Calculated properties

hexagonal Ti2SeS (space group P-6m2, No. 187), superlattice with a 3 + 3 repeat
functional: DFT (r2SCAN)
density of states within about 0.4 eV of the Fermi energy: 0.297 states/eV per atom

MgHf2 (space group R-3m)
functional: HSE03
density of states within about 0.4 eV of the Fermi energy: 0.466 states/eV per atom

In2SeS, two-dimensional (2D) nanosheet, double layer, interlayer rotation 180°, S at the Se top site
functional: r2SCAN+D3(BJ)
interlayer binding energy Eb of the two sheets: 0.152 J m⁻²

orthorhombic Ir4Co3Ni3 (space group Pmmn, No. 59), superlattice with a 2 + 2 repeat
functional: MGGAC
remark: doubtful
magnetic moment: 1.09 μ_B/atom

cubic NaCaSb (space group F-43m, No. 216)
functional: QSGW
computed energy band gap: 2.65 eV

Sr2AgHgBi2 (space group P3m1), 1 + 1 superlattice
functional: DFT-PBEsol
volume: 29.7 Å³/atom

L12 CrPt3
functional: RPA@PBEsol
remark: doubtful: it includes the strain energy of another functional's geometry
ΔEf: -0.30 eV per atom

trigonal Sc2TaNbN4 (space group P3m1, No. 156), superlattice with a 3 + 3 repeat
functional: PET-MAD-S 1.6 (machine-learned potential)
ΔEf: -1.81 eV per atom

hexagonal MnFeW2P4 (space group P-6m2, No. 187), superlattice with a 2 + 2 repeat
functional: PBEsol+DMFT
largest long-lived d-shell local moment in the paramagnetic state: 1.414 μ_B
largest instantaneous d-shell magnetic moment: 2.284 μ_B
quasiparticle mass enhancement: 2.401

orthorhombic ZrSn (space group Cmcm, No. 63)
functional: MACE-MPA-0 (machine-learned potential)
volume: 23.1 Å³/atom

Ca2Sn4Se3S3 (space group P2/m), 1 + 1 superlattice
functional: HLE17
electron effective mass m*: 0.28 m0

monoclinic V2CoIrNi2Si6 (space group Pm, No. 6), superlattice with a 1 + 1 repeat
functional: r2SCAN+rVV10
volume: 13.6 Å³/atom